DFT results

- In3GaTe4, freestanding sheet: DFT (PBEsol) formation energy -0.27 eV/atom
- SrIrNiSb2, (100) film, about 11 Å thick (on the ordered crystal's own axes): r2SCAN meta-GGA workfunction 3.98 eV